{"compound": "YSiBr", "space_group": "P-3m1", "method": "rev-vdW-DF2", "ρ [g/cc]": 4.39, "DOS at E_F [per eV per atom]": 0.25}
{"compound": "GaHfOs₂", "space_group": "Fm-3m", "method": "DFT (r2SCAN)", "net magnetic moment μ [μB per atom]": 0.00}
{"compound": "SnNiCa", "space_group": "Pnma", "method": "DFT (r2SCAN)", "current spin polarisation (positive for majority spin) [%]": 0.0, "minimum plasma frequency over all directions [eV]": 3.14, "max. eigenvalue of the ω_p tensor [eV]": 4.17, "resistivity–MFP product [10⁻¹⁶ Ω m²]": 17.4, "ρ × λ (best axis) [10⁻¹⁶ Ω m²]": 14.3, "ρλ along the worst axis [10⁻¹⁶ Ω m²]": 23.2}
{"compound": "K2MgBr4", "space_group": "I4/mmm", "method": "r2SCAN+rVV10", "ρ [g/cc]": 3.15, "decomposition energy ΔE_d (compound minus competing phases) [meV per atom]": 37, "cohesive energy E_c [eV/atom]": 3.21}
{"compound": "TaNd₃O₇", "space_group": "C222₁", "system": "temperature: 300", "method": "DFT (r2SCAN)", "maximum directional lattice thermal conductivity at 300 K from the Boltzmann transport equation with r2SCAN [W m⁻¹ K⁻¹]": 4.21, "average LTC at 300 K excluding isotope scattering, from r2SCAN Boltzmann transport calculations [W m⁻¹ K⁻¹]": 2.99, "four-phonon contribution to the total scattering rate of heat-carrying phonons at 300 K (BTE, r2SCAN) [%]": 16, "phonon MFP at 50% of cumulative κ_L at 300 K from the Boltzmann transport equation with r2SCAN [nm]": 35.8, "BTE-calculated LTC along the a axis at 300 K using r2SCAN [W m⁻¹ K⁻¹]": 2.64, "lattice thermal cond. κ_latt ∥ b (T = 300 K, r2SCAN, Boltzmann eq.) [W m⁻¹ K⁻¹]": 2.08}
{"compound": "Ti₂BiKO₆", "space_group": "R3", "method": "hybrid DFT (HSE06)", "electronic dielectric constant": 4.01, "min. optical phonon freq. (Γ point) [cm^-1]": 121, "ω_max(Γ) with LO–TO splitting [cm^-1]": 767}
{"compound": "Ag2MgGeSe4", "space_group": "I-42m", "method": "hybrid DFT (HSE06)", "calculated min. direct gap [eV]": 1.16}
{"compound": "PdBrCl", "space_group": "P21", "method": "rev-vdW-DF2", "net magnetic moment μ [μB per atom]": 0.00}